First-principles data

We ran DFT-r2SCAN on orthorhombic HfRbCsO₃ (space group Cmcm, No. 63) and found that its electron density of states mass is 0.43 m_e, its effective density of conduction states at 300 K is 7.1e+18 per cm³, its distance to the next conduction band is 1.09 eV, its hole mass is 3.1 m_e, its hole density of states mass is 6.3 m_e and its effective density of valence states at 300 K is 4e+20 per cm³.
When tetragonal TiCs₂Br₂F₄ (space group I4/mmm, No. 139) is calculated with r2SCAN+rVV10, the electron density of states mass is 22 m_e, the effective density of conduction states at 300 K is 2.7e+21 per cm³, the distance to the next conduction band is 0.00 eV, the hole mass is 1.2 m_e, the hole density of states mass is 5.2 m_e and the effective density of valence states at 300 K is 3e+20 per cm³.